DFT results

Compound, Space group, Functional, R at 589 nm [%], Refractive index n (λ = 589 nm), Imaginary part of the refractive index at 589 nm, Refractive index n (λ = 193 nm), Imaginary part of the refractive index at 193 nm
Si5Ge6C, No. 156, GGA-PBEsol, 42.67, 4.670, 0.660, 0.871, 2.664